Computed values

- triclinic Ti6Pt7Ge5Sb2 (P1, #1): DFT (r2SCAN) rigidity modulus 41 GPa, Young's modulus (Y) 113 GPa
- LiSc5Hf2(AsO4)8 (I-42m): DFT (r2SCAN) rigidity modulus 75 GPa, Young's modulus (Y) 195 GPa
- tetragonal CsRh4Ge2As (P4/nmm, #129): DFT (r2SCAN) rigidity modulus 34 GPa, Young's modulus (Y) 84 GPa
- hexagonal TmHfN2 (P6_3/mmc, #194): DFT (r2SCAN) rigidity modulus 149 GPa, Young's modulus (Y) 367 GPa
- hexagonal Sr2BeSi (P6_3/mmc, #194): r²SCAN+rVV10 rigidity modulus 17 GPa, Young's modulus (Y) 43 GPa
- trigonal Ca3La2Ni7 (P-3m1, #164): r²SCAN+rVV10 rigidity modulus 22 GPa, Young's modulus (Y) 57 GPa
- monoclinic Ti4C2O (C2/m, #12): DFT (r2SCAN) rigidity modulus 120 GPa, Young's modulus (Y) 299 GPa
- Ca3SbAs (Pnma): r²SCAN+rVV10 rigidity modulus 20 GPa, Young's modulus (Y) 51 GPa
- monoclinic SnAs2O7 (P2_1, #4): DFT (r2SCAN) rigidity modulus 31 GPa, Young's modulus (Y) 77 GPa
- trigonal ordered Ga0.25Al0.75P (P3m1, #156): DFT (r2SCAN) rigidity modulus 52 GPa, Young's modulus (Y) 130 GPa
- monoclinic OsSbS (P2_1/c, #14): r²SCAN+rVV10 rigidity modulus 110 GPa, Young's modulus (Y) 271 GPa
- orthorhombic MoReB (Fmmm, #69): DFT (r2SCAN) rigidity modulus 174 GPa, Young's modulus (Y) 448 GPa
- monoclinic Ba7Pt5 (C2/m, #12): DFT (r2SCAN) rigidity modulus 13 GPa, Young's modulus (Y) 33 GPa
- trigonal Bi4TeI (P-3m1, #164): r²SCAN+rVV10 rigidity modulus 13 GPa, Young's modulus (Y) 34 GPa
- Zn4In3Ga3As6Te4 (P1): r²SCAN+rVV10 rigidity modulus 31 GPa, Young's modulus (Y) 78 GPa
- triclinic BaZn3(NH2)3F5 (P1, #1): DFT (r2SCAN) rigidity modulus 8 GPa, Young's modulus (Y) 22 GPa